DFT results

Cl substituting for Ni at the (011) twin boundary in MnP-type NiSi (substituting for Ni 2.6 Å from the boundary plane, one solute atom per 0.66 nm²) was studied in DFT-r2SCAN (remark: not checked against measurements), where its solute binding energy relative to a substitutional site in bulk NiSi, negative if bound equals -0.32 eV.